At the DFT-HSE06 level, Pb₂Zn₃S₂Te₃ [R3m, rhombohedral] shows a calculated smallest direct gap of 1.138 eV and a hole mass (harmonic mean over directions) of 0.345 m_e.

According to DFT-HSE06, TaNb₃B₃C [Cm, monoclinic] has a calculated band gap of 0.0 eV.

According to HSE06+D3, α-oxygen [C2/m, monoclinic] (at p = 4.5 GPa) has a lattice constant a of 5.312 Å, a lattice constant b of 3.024 Å, a lattice constant c of 3.923 Å, a density of 2.002 g/cm³, a shortest distance from O to its first shell of neighbours of 1.207 Å and a longest distance from O to its first shell of neighbours of 1.207 Å. Experiment gives O2 (α, C2/m) at ambient pressure a density of 1538 kg/m³.

At the N12-SX level, Sr₃GeO₄ [Amm2, orthorhombic] shows a volume of 16 Å³/atom.

At the LAK level, HfRu₂As₂ [I4/mmm, tetragonal] shows a density of states within about 0.2 eV of the Fermi level of 0.362 states/eV per atom.

At the AM05 level, C15 NbCr₂ shows a density of states within about 0.2 eV of the Fermi level of 1.178 states/eV per atom.

According to DFT-r2SCAN, TiV₂Ga₃ [Cmmm, orthorhombic] (-2.4% uniaxial deformation along [010]) (remark: without LO-TO splitting) has a highest zone-center phonon of 314 cm-1.

According to DFT-HSE06, Ni₃InSn₂ [P6/mmm, hexagonal] (+3% (0001) biaxial strain, out-of-plane dimension fixed) has a density of states within about 0.2 eV of the Fermi level of 0.228 states/eV per atom, an energy relative to the unstrained cell of 24.68 meV/atom and a mean in-plane stress, positive in tension of 7.202 GPa.

At the HSE06+BSE level, Tl₂CdZnF₆ [P4/mmm, tetragonal] (at p = 4 GPa) shows a refractive index at 589 nm with excitons of 1.955.

According to DFT-r2SCAN, Na₂TlInF₆ [R3, rhombohedral] has an electron effective mass of 0.80 m_e.

According to DFT-r2SCAN, Ti4W [I4/m] has a lattice constant a of 7.234 Å, a lattice constant c of 3.233 Å, a density of 7.369 g/cm³ and a mean distance to the nearest neighbour of 2.677 Å.

According to DFT-PBEsol, dibismuth triselenide [R-3c, rhombohedral] (lattice fixed to that of Bi₂S₃) has a calculated band gap of 0.3 eV. As measured, unstrained Bi2Se3 (tetradymite, R-3m) has a band gap of 0.27 eV (298 K).

At the DFT-r2SCAN level, HgHfO₃ [R-3c, rhombohedral] shows a formation energy of -2.4 eV/atom.

According to DFT-PBEsol, MgZnSe₂ [P3m1, trigonal] has a static dielectric constant of 9.

According to PET-OMat-S+D3(BJ) (machine-learned potential), Ba₃HfZrTiO₉ [P3m1, trigonal] (+2% biaxial strain parallel to (0001)) has a lowest optical phonon at the zone centre (negative if imaginary) of 67.37 cm⁻¹.

At the PET-OMat-S (machine-learned potential) level, AuSbSe₂ [R-3m, rhombohedral] shows an elastic constant C44 of 2.55 GPa, a Poisson's ratio (Hill average) of 0.435, a longitudinal speed of sound in a polycrystal of 2.703 km/s, a transverse speed of sound in a polycrystal of 0.917 km/s and an elastic Debye temperature of 97.66 K.

According to DFT-r2SCAN, La₂OSeF₂ [R-3m, rhombohedral] has a calculated smallest direct gap of 3.202 eV.

According to DFT-HSE06, AgMg₂AlTe₄ [I-42m, tetragonal] (at p = 1.5 GPa) has a lowest optical phonon at the zone centre (negative if imaginary) of 37.51 cm⁻¹.

According to DFT (LDA), RbMg₄P₂As [P4/mmm, tetragonal] (remark: without LO-TO splitting) has a highest zone-center phonon of 355 cm-1.

At the HSE06+D3(BJ) level, Ti₃S₅O [P31m, trigonal] shows an electron effective mass of 1.00 m_e.

According to DFT-HSE06, BeInAlTe2Se2 [C2] has a calculated band gap of 1.6 eV.

According to DFT (LDA), Ta₂Si₃C₄Ge [I-4m2, tetragonal] (-1.5% biaxial strain parallel to (110)) has a density of states within about 0.2 eV of the Fermi level of 0.531 states/eV per atom.

According to DFT-PBEsol, MgCd₃S₂Se₂ [R3m, rhombohedral] (remark: without LO-TO splitting) has a highest zone-center phonon of 312 cm-1.

According to HISS, Ti2N2O [Fmmm] has a calculated band gap of 2.3 eV.